{"compound": "CaZn₂AsSb", "space_group": "P3m1, no. 156", "system": "(112̄0) slab, film 8.5 angstroms in thickness", "method": "PBEsol", "E_surf [J/m²]": 0.58}
{"compound": "beta-Si₃N₄", "space_group": "P6₃/m, no. 176", "system": "(0001) slab, film 4.4 angstroms in thickness", "method": "PBEsol", "remark": "doubtful: it includes the strain energy of another functional's geometry", "E_surf [J/m²]": 3.00, "measured": "Si3N4 (phase not stated): mean surface energy = 1.8 J/m² (powder, clean, not oxidised)"}
{"compound": "MgSiN2", "space_group": "R3m", "system": "(11-20) surface, 9.2 Å film", "method": "PET-OMat-S (machine-learned potential)", "E_surf [J/m²]": 0.94}
{"compound": "ordered Ga₀.₈Al₀.₂P₀.₂As₀.₈", "space_group": "I4̄m2, no. 119", "system": "(100) slab, film 6.0 angstroms in thickness", "method": "PBEsol", "E_surf [J/m²]": 0.80}